Simulation summary

| formula | space group | case | functional | result |
|---|---|---|---|---|
| Sr4BiP2 | I-42d | Pb substituting for Bi, 1 in 4 | HSE06 | density of states within about 0.4 eV of the Fermi level 0.382 states/eV per atom |
| Zr4CN3 | P-3m1 | - | r2SCAN+D3(BJ)-ATM | volume 12.2 Å³/atom |